Within rev-vdW-DF2, the reaction of adsorbed CH with adsorbed O to form adsorbed OH and adsorbed C on Ru(10-15) is found to have a r(C···H) of the scissile bond in the transition structure of 1.32 Å, a dTS(H-O), forming bond of 1.26 Å, a magnitude of the imaginary vibrational wavenumber at the saddle point, slab kept rigid of 1424 1/cm, a q_Bader(ads) at the TS of -1.19 e and a ΔZPE‡ (forward) of -0.11 eV.
Within rev-vdW-DF2, *CH3CH → *CH3C + *H over Rh(111) is found to have a r(C···H) of the scissile bond in the transition structure of 1.41 Å, a magnitude of the imaginary vibrational wavenumber at the saddle point, slab kept rigid of 351 1/cm, a q_Bader(ads) at the TS of -0.17 e and a ΔZPE‡ (forward) of -0.06 eV.